Relaxed structures from a DFT study of Ga on Si's site at the C core of the 30° Shockley partial in SiC (F-43m)

They can include metastable forms and reference structures, such as a clean host or a free molecule. Learned potentials proposed many of the starting structures, and made any amorphous part.

The defect in the dipole's cell (C288GaSi287, charge +1), relaxed in r2SCAN:
576
Lattice="16.4965 -15.1155 0.7512 15.6266 15.1155 -0.6638 0 0 12.3218" pbc="T T T"
C 9.607 7.228 -0.27
Si 20.335 5.353 -0.16
C 20.321 7.224 -0.172
Si 11.401 7.851 -0.192
Si 22.091 7.86 -0.231
C 11.418 9.755 -0.178
Si 13.271 2.826 -0.087
Si 18.61 2.834 -0.067
C 13.224 4.712 -0.14
C 18.572 4.714 -0.118
Si 15.001 5.338 -0.119
C 14.985 7.224 -0.134
Si 16.765 7.851 -0.129
C 16.767 9.733 -0.109
Si 13.218 10.37 -0.117
Si 18.546 10.361 -0.127
C 18.561 12.234 -0.079
C 13.258 12.266 -0.055
Si 11.677 0.302 0.035
Si 16.935 0.312 0.042
C 16.854 2.197 -0.046
Si 15.067 12.897 -0.03
C 9.996 -0.36 0.098
Si 9.984 -2.25 0.219
Si 20.623 -2.197 0.198
C 22.517 -5.336 0.325
C 8.28 -3.019 0.336
C 24.315 -2.767 0.348
C 6.464 -5.4 0.447
Si 8.255 -4.825 0.353
Si 24.311 -4.699 0.397
Si 4.702 -2.237 0.53
Si 26.142 -2.184 0.638
C 4.704 -0.387 0.579
Si 3.064 0.305 0.733
C 31.666 -0.321 0.827
C 26.281 -0.279 0.913
Si 29.923 0.323 0.878
C 3.245 2.204 0.916
Si 5.077 2.815 1.002
Si 26.523 2.91 1.134
C 5.096 4.724 1.057
C 7.438 -0.549 1.176
C 26.545 4.77 1.164
Si 6.904 5.315 1.196
Si 8.708 7.866 1.245
C 8.787 2.147 1.322
C 24.748 2.352 1.262
C 10.527 4.704 1.331
Si 22.99 5.398 1.293
C 22.985 7.254 1.293
Si 10.561 2.807 1.387
Si 21.257 2.857 1.422
C 15.904 4.711 1.431
C 21.235 4.731 1.373
Si 12.312 5.333 1.382
Si 17.674 5.343 1.422
C 12.304 7.228 1.362
C 17.657 7.223 1.408
Si 14.091 7.852 1.402
Si 19.431 7.856 1.379
C 14.103 9.744 1.423
C 19.43 9.729 1.396
Si 15.892 10.37 1.441
C 23.085 -0.31 1.53
C 14.183 2.196 1.478
C 19.513 2.205 1.481
Si 15.949 2.827 1.482
C 15.929 12.26 1.498
Si 17.725 12.894 1.489
C 12.531 -0.324 1.62
C 17.845 -0.319 1.599
Si 9.005 0.262 1.552
Si 14.281 0.311 1.588
Si 19.589 0.322 1.578
Si 24.718 0.535 1.588
C 14.396 -12.9 1.68
Si 16.192 -12.271 1.666
C 16.231 -10.381 1.727
Si 18.024 -9.758 1.743
Si 16.22 -4.719 1.741
C 16.174 -2.834 1.692
Si 12.607 -2.207 1.704
Si 17.939 -2.205 1.694
Si 12.695 -9.729 1.774
C 12.692 -7.854 1.792
C 18.032 -7.864 1.766
Si 14.468 -7.228 1.763
Si 19.82 -7.242 1.804
C 14.447 -5.346 1.751
C 19.81 -5.346 1.786
Si 10.886 -4.729 1.81
Si 21.594 -4.72 1.837
C 10.855 -2.851 1.774
C 21.556 -2.824 1.777
Si 7.363 -2.298 1.811
Si 23.329 -2.171 1.805
C 23.416 -7.883 1.923
Si 9.137 -7.242 1.892
C 9.126 -5.382 1.901
C 25.219 -5.33 1.968
Si 5.576 -4.752 2.004
C 5.587 -2.888 2.032
Si 27.024 -4.73 2.104
Ga 5.829 0.276 2.143
C 27.061 -2.828 2.17
Si 28.885 -2.217 2.246
C 2.187 -0.329 2.27
Si 0.45 0.314 2.313
C 29.022 -0.319 2.392
Si 27.304 0.336 2.477
C 6.007 2.266 2.539
C 27.378 2.23 2.633
Si 25.664 5.396 2.728
Si 7.809 2.762 2.783
Si 23.886 2.96 2.832
C 7.828 4.686 2.772
C 23.879 4.803 2.817
Si 9.609 5.325 2.844
C 9.612 7.236 2.81
C 13.22 4.708 2.941
Si 20.338 5.358 2.92
C 14.986 7.225 2.947
C 20.324 7.231 2.909
Si 11.404 7.854 2.888
Si 22.094 7.874 2.85
C 11.42 9.754 2.903
C 11.484 2.185 2.97
C 16.859 2.198 3.036
C 22.166 2.228 2.958
Si 13.262 2.819 2.995
Si 18.614 2.836 3.014
C 18.575 4.716 2.963
Si 14.999 5.337 2.962
Si 16.767 7.854 2.952
C 16.774 9.739 2.972
Si 13.218 10.37 2.965
Si 18.557 10.37 2.953
C 13.258 12.265 3.03
C 18.593 12.252 3.004
C 15.198 -0.32 3.137
C 20.493 -0.31 3.145
Si 11.58 0.303 3.132
Si 16.946 0.314 3.125
Si 22.219 0.341 3.074
Si 15.062 12.897 3.053
C 17.059 -12.904 3.194
Si 13.537 -12.257 3.241
Si 18.867 -12.282 3.212
C 13.514 -2.839 3.244
Si 15.272 -2.205 3.22
C 9.79 -0.341 3.211
C 13.569 -10.373 3.296
C 18.907 -10.384 3.284
Si 20.707 -9.764 3.342
Si 15.354 -9.746 3.277
C 15.356 -7.859 3.299
Si 11.805 -7.228 3.344
Si 17.139 -7.235 3.302
C 11.788 -5.355 3.335
C 17.122 -5.346 3.29
Si 13.553 -4.719 3.291
Si 18.901 -4.722 3.309
C 18.857 -2.831 3.258
Si 9.939 -2.214 3.305
Si 20.626 -2.199 3.278
C 10.035 -7.864 3.404
C 20.721 -7.861 3.359
Si 22.516 -7.244 3.435
C 22.522 -5.328 3.404
Si 8.216 -4.727 3.443
C 8.178 -2.817 3.438
C 24.33 -2.747 3.419
C 6.457 -5.376 3.529
Si 24.316 -4.687 3.471
Si 4.762 -2.227 3.631
Si 26.179 -2.193 3.711
C 4.875 -0.372 3.812
Si 3.143 0.298 3.82
C 31.656 -0.322 3.916
C 26.423 -0.315 4.011
Si 29.922 0.322 3.963
Si 24.784 0.533 3.971
C 3.259 2.203 3.991
Si 5.082 2.827 4.055
C 5.101 4.729 4.147
Si 26.548 2.915 4.208
C 26.555 4.774 4.243
C 24.789 2.346 4.345
Si 6.907 5.319 4.27
Si 8.708 7.868 4.323
C 8.752 2.132 4.42
C 10.519 4.695 4.414
Si 22.992 5.399 4.374
C 12.301 7.224 4.443
C 22.986 7.256 4.375
Si 10.547 2.794 4.474
Si 21.262 2.859 4.495
C 15.904 4.711 4.511
C 21.237 4.733 4.453
Si 12.308 5.328 4.464
Si 17.674 5.343 4.502
C 17.657 7.223 4.489
Si 14.09 7.85 4.483
Si 19.43 7.854 4.461
C 14.103 9.742 4.505
C 19.427 9.727 4.481
Si 15.893 10.37 4.521
C 23.216 -0.269 4.646
C 14.184 2.196 4.556
C 19.518 2.206 4.563
Si 15.949 2.827 4.56
C 15.929 12.26 4.577
Si 17.722 12.899 4.563
Si 16.19 -12.268 4.745
C 12.535 -0.327 4.667
C 17.853 -0.317 4.688
Si 14.283 0.31 4.65
Si 19.598 0.325 4.664
C 14.397 -12.9 4.76
C 16.231 -10.378 4.808
Si 18.023 -9.753 4.823
C 18.034 -7.859 4.847
Si 14.471 -7.226 4.844
C 14.45 -5.344 4.833
Si 16.222 -4.718 4.822
C 10.857 -2.857 4.829
C 16.178 -2.832 4.776
Si 12.608 -2.21 4.771
Si 17.943 -2.204 4.776
Si 8.918 0.264 4.815
Si 12.702 -9.725 4.853
C 12.696 -7.851 4.874
Si 19.823 -7.236 4.886
C 9.127 -5.382 4.946
C 19.817 -5.339 4.867
Si 10.889 -4.732 4.876
Si 21.604 -4.711 4.915
C 21.578 -2.808 4.855
Si 23.363 -2.155 4.886
C 23.417 -7.88 5.003
Si 9.138 -7.242 4.951
C 25.218 -5.328 5.047
Si 5.575 -4.768 5.098
C 5.578 -2.912 5.149
Si 7.332 -2.294 5.091
Si 27.025 -4.737 5.186
C 27.064 -2.839 5.257
Si 28.886 -2.216 5.333
C 2.177 -0.322 5.332
Si 0.443 0.317 5.382
Si 5.695 0.279 5.377
C 29.023 -0.318 5.492
Si 27.302 0.345 5.538
C 5.95 2.176 5.615
C 7.331 -0.489 5.681
C 27.391 2.231 5.712
Si 25.666 5.4 5.802
Si 7.791 2.752 5.874
Si 23.894 2.929 5.882
C 7.806 4.672 5.853
C 23.89 4.779 5.895
Si 9.602 5.316 5.925
C 9.606 7.229 5.89
Si 22.093 7.86 5.933
C 11.5 2.186 6.048
C 22.17 2.239 6.037
C 13.223 4.711 6.021
C 18.574 4.715 6.044
Si 15.001 5.338 6.042
Si 20.336 5.354 6
C 14.985 7.225 6.028
C 20.322 7.225 5.99
Si 11.402 7.849 5.97
Si 16.765 7.853 6.032
C 11.419 9.75 5.986
Si 13.218 10.368 6.047
Si 18.549 10.365 6.034
Si 22.262 0.373 6.13
C 16.856 2.198 6.116
Si 13.269 2.825 6.074
Si 18.612 2.835 6.093
C 16.769 9.737 6.053
C 18.566 12.247 6.086
C 13.26 12.263 6.114
Si 15.067 12.897 6.136
C 15.183 -0.318 6.217
C 20.537 -0.305 6.226
Si 11.664 0.3 6.2
Si 16.939 0.314 6.205
C 17.058 -12.902 6.272
Si 13.546 -12.256 6.322
Si 18.866 -12.277 6.286
C 13.505 -2.835 6.324
C 18.868 -2.826 6.338
Si 15.267 -2.203 6.3
C 9.972 -0.363 6.268
C 13.573 -10.372 6.377
C 18.907 -10.382 6.362
Si 20.705 -9.763 6.423
Si 15.357 -9.745 6.357
C 15.359 -7.858 6.38
C 20.72 -7.861 6.442
Si 11.803 -7.225 6.423
Si 17.142 -7.233 6.383
C 11.78 -5.35 6.416
C 17.127 -5.343 6.37
Si 13.55 -4.717 6.371
Si 18.906 -4.718 6.39
Si 9.986 -2.251 6.382
Si 20.642 -2.197 6.356
C 10.027 -7.852 6.483
Si 22.515 -7.247 6.516
C 22.52 -5.331 6.485
Si 8.253 -4.814 6.519
C 8.274 -2.996 6.51
C 24.323 -2.76 6.505
C 6.466 -5.399 6.611
Si 24.313 -4.697 6.552
Si 4.708 -2.233 6.706
Si 26.156 -2.21 6.778
C 4.73 -0.34 6.843
Si 3.044 0.315 6.908
C 26.323 -0.303 7.023
C 31.667 -0.321 7.004
Si 29.927 0.322 7.043
C 3.233 2.209 7.078
Si 5.06 2.815 7.142
C 5.096 4.713 7.226
Si 26.558 2.912 7.274
C 26.551 4.766 7.318
C 7.367 -0.505 7.418
Si 24.767 0.517 7.357
C 24.782 2.31 7.421
Si 6.902 5.311 7.355
Si 8.705 7.861 7.405
C 8.785 2.143 7.481
Si 10.562 2.805 7.548
C 10.524 4.7 7.492
C 21.237 4.731 7.533
Si 12.311 5.331 7.544
Si 22.995 5.386 7.451
C 12.302 7.226 7.525
C 22.989 7.245 7.457
Si 19.43 7.854 7.54
C 14.182 2.196 7.638
C 19.519 2.206 7.64
Si 15.948 2.827 7.641
Si 21.258 2.861 7.575
C 15.903 4.711 7.592
Si 17.673 5.343 7.582
C 17.657 7.224 7.568
Si 14.09 7.85 7.564
C 14.102 9.742 7.587
C 19.43 9.729 7.557
Si 15.892 10.369 7.603
Si 8.999 0.265 7.726
Si 14.28 0.31 7.747
Si 19.608 0.326 7.74
C 15.928 12.259 7.663
Si 17.722 12.895 7.654
C 14.4 -12.9 7.845
Si 16.193 -12.269 7.828
C 12.529 -0.325 7.777
C 17.861 -0.316 7.76
C 23.209 -0.282 7.771
C 16.232 -10.379 7.89
Si 18.023 -9.755 7.905
Si 12.702 -9.728 7.931
C 18.033 -7.861 7.929
Si 14.47 -7.227 7.923
C 14.45 -5.345 7.911
C 19.815 -5.34 7.949
Si 16.223 -4.718 7.901
C 10.858 -2.855 7.933
C 16.18 -2.832 7.852
C 21.577 -2.812 7.939
Si 12.61 -2.209 7.864
Si 17.947 -2.203 7.854
C 12.694 -7.855 7.951
Si 9.139 -7.246 8.05
Si 19.822 -7.238 7.968
Si 10.889 -4.733 7.969
Si 21.602 -4.717 7.998
Si 7.359 -2.307 7.992
Si 23.363 -2.187 7.983
C 23.413 -7.887 8.085
C 9.128 -5.386 8.06
C 25.215 -5.334 8.129
Si 5.578 -4.765 8.165
C 5.59 -2.899 8.193
Si 27.02 -4.737 8.265
C 27.051 -2.828 8.331
Si 5.794 0.268 8.282
Si 28.875 -2.22 8.409
C 2.18 -0.327 8.44
Si 0.44 0.315 8.483
C 28.985 -0.317 8.555
Si 27.276 0.364 8.623
C 5.989 2.151 8.674
C 27.377 2.239 8.794
Si 7.816 2.737 8.947
C 7.813 4.661 8.932
Si 25.669 5.386 8.884
Si 23.872 2.923 8.987
C 23.891 4.767 8.974
Si 9.604 5.313 9.005
C 9.606 7.226 8.971
Si 22.095 7.867 9.009
C 11.485 2.183 9.13
C 22.157 2.232 9.12
C 13.219 4.707 9.102
C 18.574 4.716 9.122
Si 14.999 5.336 9.123
Si 20.336 5.356 9.08
C 14.986 7.224 9.108
C 20.324 7.229 9.069
Si 11.4 7.85 9.051
Si 16.767 7.853 9.113
C 16.775 9.74 9.133
C 11.414 9.754 9.066
Si 13.214 10.369 9.127
Si 18.559 10.369 9.115
C 16.858 2.198 9.193
Si 13.263 2.818 9.156
Si 18.612 2.836 9.172
C 13.249 12.266 9.192
C 18.598 12.256 9.164
Si 15.055 12.896 9.215
C 15.199 -0.32 9.292
C 20.521 -0.309 9.308
Si 11.586 0.3 9.292
Si 16.946 0.314 9.28
Si 22.235 0.369 9.251
C 17.056 -12.904 9.359
Si 13.544 -12.253 9.403
Si 18.861 -12.28 9.377
C 18.904 -10.386 9.447
Si 15.354 -9.744 9.439
C 13.515 -2.84 9.403
C 18.863 -2.828 9.419
Si 15.273 -2.205 9.379
Si 20.635 -2.201 9.441
C 9.799 -0.348 9.366
C 13.568 -10.371 9.458
Si 20.704 -9.771 9.507
C 15.356 -7.858 9.461
C 20.719 -7.868 9.522
Si 11.805 -7.233 9.504
Si 17.139 -7.234 9.464
C 11.788 -5.36 9.495
C 17.123 -5.344 9.451
Si 13.554 -4.721 9.451
Si 18.903 -4.72 9.471
Si 9.945 -2.222 9.465
C 10.035 -7.875 9.562
Si 22.513 -7.252 9.598
C 22.517 -5.336 9.567
Si 8.221 -4.74 9.603
Si 24.31 -4.705 9.638
C 8.186 -2.832 9.596
C 24.316 -2.769 9.592
C 6.459 -5.384 9.687
Si 4.772 -2.244 9.781
Si 26.146 -2.211 9.863
C 4.951 -0.354 9.87
Si 3.151 0.295 9.972
C 26.292 -0.298 10.101
C 31.631 -0.322 10.076
Si 29.896 0.326 10.124
C 3.261 2.193 10.151
Si 5.08 2.797 10.224
C 5.104 4.704 10.298
Si 26.548 2.913 10.37
C 26.546 4.766 10.406
Si 6.905 5.308 10.434
Si 24.749 0.519 10.523
C 24.771 2.312 10.514
Si 22.99 5.389 10.533
C 22.986 7.246 10.529
Si 8.706 7.861 10.486
C 8.754 2.123 10.579
Si 10.55 2.791 10.636
C 10.518 4.692 10.575
C 21.233 4.73 10.612
Si 12.307 5.327 10.625
C 12.3 7.224 10.604
C 17.656 7.221 10.649
Si 14.089 7.849 10.644
Si 19.429 7.851 10.621
C 19.427 9.724 10.64
C 14.185 2.195 10.716
C 19.51 2.205 10.719
Si 15.95 2.827 10.72
Si 21.25 2.86 10.665
C 15.904 4.711 10.671
Si 17.674 5.342 10.662
C 14.101 9.741 10.664
Si 15.892 10.368 10.681
C 15.927 12.258 10.734
Si 17.721 12.896 10.725
C 12.543 -0.328 10.823
C 17.844 -0.318 10.838
C 23.181 -0.287 10.844
Si 14.287 0.309 10.807
Si 19.587 0.323 10.823
C 14.388 -12.899 10.925
Si 16.187 -12.268 10.91
C 16.175 -2.833 10.935
Si 12.61 -2.212 10.931
Si 17.939 -2.204 10.936
C 16.227 -10.379 10.97
Si 18.02 -9.755 10.987
Si 12.699 -9.729 11.016
C 12.691 -7.855 11.036
C 18.031 -7.861 11.008
Si 14.468 -7.228 11.006
Si 19.82 -7.24 11.047
C 14.447 -5.346 10.995
C 19.812 -5.342 11.028
Si 10.889 -4.737 11.037
Si 16.22 -4.719 10.983
C 10.86 -2.861 10.988
C 21.57 -2.815 11.022
Si 8.936 0.252 10.972
Si 9.139 -7.252 11.11
C 9.131 -5.396 11.102
Si 21.598 -4.719 11.081
Si 23.353 -2.186 11.071
C 23.414 -7.89 11.164
C 25.215 -5.335 11.211
Si 7.342 -2.311 11.243
Si 5.575 -4.773 11.254
Si 27.018 -4.73 11.348
C 5.581 -2.919 11.298
C 27.044 -2.818 11.416
Si 28.869 -2.216 11.492
C 2.177 -0.325 11.472
Si 0.442 0.316 11.531
Si 5.726 0.268 11.536
C 28.971 -0.314 11.642
C 7.364 -0.51 11.818
Si 27.249 0.365 11.752
C 5.961 2.166 11.778
C 27.371 2.24 11.882
Si 7.797 2.747 12.041
C 7.808 4.669 12.014
Si 25.658 5.396 11.971
Si 23.864 2.93 12.085
C 23.88 4.781 12.052
Si 9.602 5.315 12.088
C 11.504 2.188 12.209
C 22.147 2.227 12.196
Si 22.213 0.35 12.333
C 17.059 -12.904 12.431
C 15.18 -0.319 12.377
C 20.489 -0.308 12.372
Si 13.536 -12.255 12.488
Si 18.871 -12.284 12.454
C 13.566 -10.373 12.54
C 18.907 -10.387 12.52
Si 15.352 -9.746 12.52
C 15.355 -7.86 12.541
Si 17.138 -7.236 12.545
C 17.122 -5.347 12.531
Si 13.547 -4.718 12.533
C 13.503 -2.835 12.486
C 18.855 -2.832 12.498
Si 15.264 -2.204 12.461
Si 20.706 -9.771 12.582
C 10.025 -7.855 12.645
C 20.719 -7.867 12.597
Si 11.8 -7.226 12.587
C 11.778 -5.351 12.578
Si 18.9 -4.722 12.551
Si 22.514 -7.251 12.677
